Simulation summary

- reaction TiCl4(g) + 2 SiHCl3(g) + 4 H2(g) → TiSi2(s) + 10 HCl(g): rev-vdW-DF2 (remark: this method missed its lab check, putting depositions too far uphill) electronic energy change of the reaction, ΔE 7.56 eV, ΔrG at 200 °C, pi = 1 bar for every gas 5.54 eV, ΔrG at 300 °C, pi = 1 bar for every gas 5.13 eV, ΔrG at 400 °C, pi = 1 bar for every gas 4.71 eV